We ran DFT-PBEsol on a single Rh adatom at a B step (with a triangular microfacet), with Al in every second site of its edge, of Rh(111) (remark: the adatom is metastable, as it's lower once it enters or rearranges the surface; the added element's arrangement is assumed) and found that its distance to the nearest Rh atom (at the step's foot) is 2.52 Å, its Bader charge (at the step's foot) is -0.35 e and its magnitude of its Hirshfeld spin moment (at the step's foot) is 0.00 μB.